First-principles data

1. Li₆TiSi (Pmn2₁, No. 31): r²SCAN formation energy per atom -0.17 eV atom⁻¹
2. In₂SiTe₆ (Cm, No. 8): r2SCAN+rVV10 formation energy per atom -0.09 eV atom⁻¹
3. Y₂TiAl (P4/nmm, No. 129): r²SCAN formation energy per atom -0.16 eV atom⁻¹
4. MgSn₂Sb₂ (P3̄m1, No. 164), spin-paired calculation: r2SCAN+rVV10 formation energy per atom -0.14 eV atom⁻¹
5. AgCo₂O₄ (C2/m, No. 12): r2SCAN+U formation energy per atom -0.93 eV atom⁻¹
6. In₄W₈O₂₇ (Cmm2, No. 35): B3LYP formation energy per atom -2.13 eV atom⁻¹
7. Ca₃MgFe₄(CO₃)₁₀ (P1, No. 1): r2SCAN+U formation energy per atom -1.91 eV atom⁻¹
8. CuAl3O5 (P21/m): r²SCAN formation energy per atom -2.81 eV atom⁻¹
9. CoNi₂P (P4̄, No. 81): r2SCAN+rVV10 formation energy per atom -0.38 eV atom⁻¹
10. BaPrInTiO₆ (Pc, No. 7): r²SCAN formation energy per atom -3.06 eV atom⁻¹
11. CsGe (P4̄3n, No. 218): r²SCAN formation energy per atom -0.32 eV atom⁻¹
12. Mn₃WO₆ (Pc, No. 7): r2SCAN+U formation energy per atom -2.12 eV atom⁻¹